conversion of [GeF4(OH)2]²⁻ and HF to [GeF5(OH)]²⁻ and H2O in the aqueous phase | r2SCAN-D4/SMD//B3LYP-D4 with no outer waters (remark: not checked against measurements, and ωB97M-V/SMD's mean absolute error on binding constants is 8.1 log units) | log K value for the reaction at 25 °C 9.8
bare α-Al2O3(0001), etch step HCl(g) → Cl (on 1 Al) + H (on 1 O) (HCl splitting its H-Cl bond, starting over Al and O), 1.37 nm² cell | RPBE//r2SCAN+rVV10 (remark: not checked against measurements) | reaction energy from the separated reactants to the product -1.81 eV
copper dialuminide (CuAl2) (I4/mcm), boron interstitial (B_{i}), lowest-energy site, B coordinated by 5 Al and 2 Cu, referenced to α-rhombohedral B | PBEsol on rescaled r2SCAN geometries (remark: not checked against measurements) | heat of solution without zero-point correction 1.15 eV
1L PtS2 on 1L HfS2 in parallel orientation with AbC BcA registry, stacking sequence read from the bottom up, capital letters denote anions, lattice-matched by strain | HSE06-D3(BJ) on r2SCAN+rVV10 geometries (remark: not checked against measurements; sensitive to the layer spacing, which this method didn't relax) | ΔE relative to AbC AbC stacking 36.26 meV per unit cell
amorphous Si42C10O64 cell representing H-free SiOC with 9 at.% C, reaction Si-C + HF → Si-F + H-C of one molecule with one Si-C bond, r(Si–C) = 2.05 Å, one bond selected for low E_TS, attacked Si CN = 2 (O) + 2 (C), leaving C CN = 4 (Si), θ(Si–C–Si) = 100°/101°/113° to this bond | r2SCAN on r2SCAN+rVV10 geometries (remark: barely checked against measurements; the glass is a bond-switching model; probably about 0.2 eV too low, to judge by coupled cluster on molecules) | energy of the activated complex relative to the free gas and the bare glass 1.00 eV | E_TS − E(lowest state of the molecule beside the bond) 1.30 eV
magnesium- and titanium-codoped wurtzite GaN, with 4.17% and 4.17% of cation sites occupied, respectively, zero pressure, one Ga44Mg2Ti2N48 SQS, single-domain state | HSE06 (remark: not checked against measurements) | stress-form piezoelectric constant (e33) 0.82 C/m2 | stress-form piezoelectric constant (e31) -0.40 C/m2 | stress-form piezoelectric constant (e15) -0.27 C/m2 | effective e31 of a clamped film -0.62 C/m2
amorphous-phase InGaZnO4, O atom (neighbours Zn at 1.94 Å (which has 4 O), In at 2.14 Å (5 O), In at 2.14 Å (5 O), In at 2.34 Å (7 O)), defect-free, melt-quenched sample 7 | LAK ΔSCF on r2SCAN geometries (remark: not checked against measurements; a learned potential made the glass) | O 1s XPS binding energy shift vs. the mean over O atoms in the defect-free film -0.26 eV
Mo-doped Ir Σ5 (310)[001] symmetric tilt grain boundary (fcc), substitutional at an Ir site 2.3 Å from the GB plane, one solute per 0.94 nm² | r2SCAN (remark: this method missed its lab check) | ΔE_seg (bulk Ir substitutional reference, negative = exothermic segregation) -0.02 eV
otherwise clean GaAs(110) surface, reaction CH3* + H* → CH4(g) (recombinative desorption) at two bonded surface atoms (Ga-CH3 and As-H), 1.35 nm² surface cell | r2SCAN+rVV10 | zero-point correction to the activation barrier -0.07 eV | change in zero-point energy on reaction to the separated products 0.03 eV
a Si dangling bond (backed by three O) with added H near the interface of SiO2 on Si(001) (model 3), 3.6 Å into the amorphous SiO2 from interface 2 | r2SCAN (remark: one site in one model; this method missed its lab check) | length of the Si-H bond, charge 0 1.466 Å | harmonic Si-H bond-stretching frequency, q = 0 2301 cm⁻¹ | Si-H stretch wavenumber with anharmonic correction, charge 0 2235 cm⁻¹ | Si-D stretch frequency in the harmonic approximation, charge state 0 1656 cm⁻¹ | anharmonic Si-D stretch wavenumber at charge state 0 1621 cm⁻¹
amorphous SiO2 surface bearing 4.1 OH groups per nm², reaction O-H* + Hf(OiPr)4 → O-Hf(OiPr)3* + iPrOH (Hf(OiPr)4 = tetraisopropoxohafnium) at a full inhibitor layer of bis(dimethylamino)dimethylsilane (bound by SiMe2(NMe2)2 + H* → SiC4H12N* + C2H7N; 2.1 per nm²), less one molecule per cell,, 1.45 nm² supercell | ωB97M-V//r2SCAN+rVV10 (remark: not checked against measurements; one patch of a glass that a learned potential made; the reference layer relaxed to a lower form; the separated products may be too high; the slab has a lower form) | ΔE_rxn (separated reactants → separated products) -1.03 eV
the gas-phase reaction SiH3(OMe) → SiH2(OMe) + H | a collision-limit estimate on PBE0-D3(BJ) (remark: not checked against measurements) | log10 of the upper limit to the high-pressure-limit rate constant (s⁻¹) at 200 °C -23.3 | log10 of the upper limit to the high-pressure-limit rate constant (s⁻¹) at 300 °C -16.3 | log10 of the upper limit to the high-pressure-limit rate constant (s⁻¹) at 400 °C -11.3
wurtzite Al0.75Sc0.25N with Lu on 4.17% of the cation sites, stress-free, one quasi-random Al34Sc12Lu2N48 cell | r2SCAN+rVV10 (remark: this method missed its lab check) | k_t² 16.4 %
amorphous Ga-Zn oxide (Ga:Zn = 1:5), O atom (neighbours Zn at 1.91 Å (which has 3 O), Zn at 1.93 Å (3 O), Zn at 2.01 Å (3 O), Zn at 2.03 Å (4 O); 2.99 Å from the defect) at an O vacancy (charge +1; the missing O was bonded to 5 Zn; nearest metals Zn at 2.2 Å, Zn at 2.2 Å, Zn at 2.3 Å, Zn at 2.4 Å and Zn at 2.7 Å) | HSE06 on r2SCAN geometries (remark: not checked against measurements; a learned potential made the glass; it may ionize in a larger cell; this form is never the stable one in HSE06) | isotropic ¹⁷O hyperfine constant a_iso -91.0 MHz | ¹⁷O hyperfine coupling A_xx (smallest-magnitude principal value) -82.0 MHz | oxygen-17 principal hyperfine parameter A of intermediate magnitude -83.0 MHz | principal value of A(¹⁷O) with the largest magnitude -107 MHz
interstitial nitrogen impurity just beneath the (111) face of platinum, N adlayer at 4.2 at./nm² (2 at./cell), most weakly held atom buried at its energetically preferred site no more than 2.15 Å down, rest of the layer still on the surface | BEEF-vdW on rescaled rev-vdW-DF2 geometries (remark: the same calculation in rev-vdW-DF2 missed its lab check on pure metals; reference state: metastable, as a structure with two adatoms bonded lies lower) | E − E(N on surface) 0.64 eV
isolated slab with 6 metal-atom layers built from bulk P42/nmc Hf0.5Zr0.5O2 in the (101) orientation, indexing cell: 3.6 × 3.6 × 5.2 Å, cation order: alternating Hf/Zr planes, H2O coverage: 2 per 45 Å² cell on each face | r2SCAN+rVV10 (remark: not checked against measurements; sensitive to the arrangement of H) | percentage change from bulk in the separation of cation layers 1 and 2 (labelled from the surface whose vacuum level is higher) 2.7 % | percentage change from bulk in the separation of cation layers 2 and 3 (labelled from the surface whose vacuum level is higher) 0.8 % | percentage change from bulk in the separation of cation layers 3 and 4 (labelled from the surface whose vacuum level is higher) 0.5 % | percentage change from bulk in the separation of cation layers 4 and 5 (labelled from the surface whose vacuum level is higher) 0.7 % | percentage change from bulk in the separation of cation layers 5 and 6 (labelled from the surface whose vacuum level is higher) 2.9 %
elementary step c-[BBB]* → BBB* on Rh(211) | optB88-vdW//rev-vdW-DF2 (remark: the same calculation in rev-vdW-DF2 missed its lab check; the saddle has no imaginary mode on a rigid slab; the barrier may be too low, as DFT didn't follow the whole path) | forward barrier E_a,fwd, referenced to the adsorbed reactant 0.05 eV
amorphous indium gallium zinc oxide with an atomic ratio of In:Ga:Zn = 5:1:3, O atom (of a hydroxyl; neighbours Zn at 1.96 Å (which has 4 O), In at 2.20 Å (6 O), In at 2.63 Å (6 O); H at 0.997 Å; 1.0 Å from the defect) at interstitial H (charge +1; as a hydroxyl; nearest metals Zn at 2.4 Å, In at 2.5 Å, In at 2.8 Å, In at 3.0 Å and In at 3.1 Å) | r2SCAN (remark: not checked against measurements; a learned potential made the glass; without the cell's charged background, about 0.2 eV higher per unit of positive charge; with the core hole its sign may differ) | initial-state O 1s core-level binding energy shift relative to the O average in the defect-free film 0.33 eV | initial-state chemical shift of the O 1s XPS binding energy from the same atom's defect-free value 0.95 eV
N2O on clean C54-TiSi2(001), 0.64 intact molecules per nm² | optB88-vdW (remark: the thin slab distorts; the surface is metastable, as it has a lower form; at best metastable, as a reacted form is lower in r2SCAN+rVV10) | min. d(O–Ti), adsorbate O to surface Ti 1.93 Å
wz-ZnO with 6.25% of the O sites vacant and no compensating defects, unstrained Zn48O45 supercell | r2SCAN (remark: not checked against measurements) | clamped static relative permittivity perpendicular to the c axis 9.65 | ε_33^S (static) 10.45
gas-phase dissociative electron attachment e⁻ + SiH2(NMe2) → SiH(NMe2) + H⁻ | CCSD(T)//ωB97X-D3(BJ) (remark: not checked against measurements) | thermochemical threshold at 0 K 1.38 eV
gas-phase dissociative ionization e⁻ + ReO2(OMe) → ReO(OMe) + O⁺ + 2 e⁻ | CCSD(T)//ωB97X-D3(BJ) (remark: not checked against measurements; a large triples correction) | thermochemical threshold at 0 K 20.50 eV
outward hopping of O atoms at the CoAl(110) surface with Al/Co termination, 1.5 O/nm², most stable site at 2.15–4.3 Å depth → most stable site at depth ≤ 2.15 Å | rev-vdW-DF2 + harmonic transition-state theory (remark: not checked against measurements; almost no barrier, so only a formal rate) | decimal logarithm of the rate constant k in reciprocal seconds at 200 °C 12.9 | decimal logarithm of the rate constant k in reciprocal seconds at 300 °C 12.9 | decimal logarithm of the rate constant k in reciprocal seconds at 400 °C 12.9
amorphous In-Ga oxide (In:Ga = 1:1), O atom (bonded to 3 In and 1 Ga; 3.26 Å from the defect) at an O vacancy holding one H (charge -1; as H on metal; the missing O was bonded to 1 In and 2 Ga; nearest metals Ga at 1.9 Å, Ga at 2.1 Å, In at 2.2 Å, In at 3.5 Å and Ga at 3.7 Å) | LAK on r2SCAN geometries (remark: such values missed their lab check; a learned potential made the glass; metals trap two of the electrons, and in HSE06 such forms are almost never as stable as charge +1) | ¹⁷O NMR quadrupolar coupling parameter C_Q -1.61 MHz
H-terminated 4H-SiC(11-20) (apart from the reaction site), band of the bend of SiH bonded to three C (mixed with the motion of the slab's own bonds; skeletal bend at C bonded to four Si; the 2nd highest in wavenumber of 3 such; 8 modes per cell) at the reacting site after the step SiH4(g) → SiH3* + H* (at two bonded surface atoms (bare Si and bare C)), cell area 1.1 nm² | PBEsol (remark: not checked against measurements; the product may have lower forms; less sure, as it couples to atoms that were held; rough, from few k-points) | IR intensity per cell summed over both in-plane directions 3100 km/mol
rutile (001) TiO2/HfO2 SL, 5/1 cation-plane stacking, stress-free, C2/m symmetry, parent rutile axes (a ≤ b) | r2SCAN+rVV10 (remark: this method missed its lab check; the rutile cell can't hold a distortion that may lower it; undoped rutile TiO2 comes out much too soft) | frequency of the soft mode polarized along a 30 cm⁻¹ | ω_soft (E ∥ b) 30 cm⁻¹ | soft-mode frequency ω_s in the c direction 50 cm⁻¹ | fractional soft-mode contribution to ε_ion along a 0.70 | soft-mode fraction of the ionic dielectric tensor component ε_ion,bb 0.70 | proportion of the ionic dielectric response along c arising from the soft phonon 0.78
gas-phase dissociative ionization e⁻ + RuCpCl(CO)2 → RuCpCl(CO) + CO⁺ + 2 e⁻ | r2SCAN-D4//ωB97X-D3(BJ) (remark: not checked against measurements) | thermochemical threshold at 0 K 15.61 eV
Mo(321) with adsorbed SiH2OH | RPBE//rev-vdW-DF2 (remark: the same calculation in rev-vdW-DF2 missed its lab check) | formation energy E_f with respect to gaseous H2O, SiH4 and H2 -2.52 eV
MgO (Fm-3m), vacancy of Mg, charge +2, spin 2, about D4h symmetry, nucleus: O with 6 Mg at 2.08 to 2.14 Å, 2.94 Å from the atom with the most spin, mean of 8 alike | r2SCAN on HSE06 geometries (remark: HSE06, which gave the structure, may spread the hole too far) | ¹⁷O C_Q -0.71 MHz | Voronoi atomic spin population ρ 0.038 electrons
amorphous indium gallium zinc oxide with an atomic ratio of In:Ga:Zn = 2:2:1, Zn atom (bonded to 4 O; 2.59 Å from the defect) at interstitial H (charge -1; as a hydroxyl; nearest metals Zn at 2.6 Å, In at 2.7 Å, In at 2.8 Å, In at 3.0 Å and Ga at 3.2 Å) | r2SCAN (remark: not checked against measurements; a learned potential made the glass; metals trap two of the electrons, and in HSE06 such forms are almost never as stable as charge +1; includes a lasting rearrangement of the glass; without the cell's charged background, about 0.2 eV higher per unit of positive charge; with the core hole its sign may differ) | initial-state Zn 1s core-level binding energy shift relative to the Zn average in the defect-free film -0.28 eV | initial-state chemical shift of the Zn 1s XPS binding energy from the same atom's defect-free value -0.15 eV
TiN(001)/a-HfO2/TiN(001) MIM structure with 5.2 added oxygen atoms per nm², O atom (bonded to 2 Hf at 2.05 to 2.07 Å and 1 Ti at 2.13 Å; 2.4 Å from the defect's centre; 2.1 Å into the amorphous HfO2 from the electrode's outer plane) at interstitial O (1.5 Å into the amorphous HfO2 from the electrode's outer plane) in a stack | r2SCAN ΔSCF (remark: atoms' shifts narrowly missed their lab check; one small model of the interface; the stack has a lower, rebuilt form; includes a wider rearrangement of the stack; atoms move off their sites; the shift's zero is unsure by a few tenths of an eV) | ΔBE(O 1s) vs. the defect-free a-HfO2 average at 3–5.5 Å from the metal -0.51 eV
SCl⁻ formation by electron impact on gas-phase S2Cl2 (ion-pair channel, with SCl⁺ as co-product), parent molecule: disulfur dichloride | r2SCAN-D4//ωB97X-D3(BJ) (remark: not checked against measurements) | thermochemical threshold at 0 K 9.83 eV